Simulation summary

r²SCAN gives PbPdF6 in R-3 a maximum local magnetic moment of 1.38 μB, a saturation magnetic polarisation Js of 0.00 T and an energy by which FM order is favored over the best competing order of -17 meV per magnetic atom.